Simulation summary

Compound  Space group  System  Functional  Remark  Result
In2PSb  I-42d  -  DFT (r2SCAN)  -  volume 30 Å³ per atom
Sr2Cu  C2/m  (010) face, slab thickness = 6.4 Å  DFT (r2SCAN)  -  surface energy 0.6 J/m²
AgCu4In  F-43m  neutral Cu-on-Ag antisite, 24-atom cell, from the pure elements  rMS-RPBEl  doubtful: it includes the strain energy of another functional's geometry  defect formation energy 0.3 eV
TiS3  P21/m  Be substituting for S (site 3 of 3), 1 in 24  DD-r2SCANH  doubtful: the moment doesn't fit the electron count, so bands are partly filled on this k-mesh  calculated gap between filled and empty levels 0.000 eV; net spin moment of the cell 1 μB; largest spin moment on one atom 0.355 μB
Ir2PtCuAl8  P422  neutral Pt on the Ir site (next to 8 Al and 2 Cu), 24-atom simulation cell  DFT (r2SCAN)  -  mean outward shift of the defect site's first shell of neighbours 0.024 Å; largest shift of a host atom 0.033 Å
AgInP2Se6  P-31c  2D sheet, number of layers: 1  mBEEF  -  electron affinity 4.4 eV
MgIn5Se8  I-4m2  neutral vacant Se site (next to 3 In and 1 Mg), 28-atom simulation cell, with respect to the elemental phases  hybrid DFT (HSE06)  doubtful: it includes the strain energy of another functional's geometry  defect formation energy 2.7 eV
CrPdAu2  P4/mmm  -  DFT (r2SCAN)  -  transverse speed of sound in a polycrystal 1.734 km/s; elastic Debye temperature 230.1 K